rSCAN predicts that Zr3MoV2Si3 (Amm2) (remark: doubtful: it includes the strain energy of another functional's geometry) has an E_f of -0.74 eV atom⁻¹.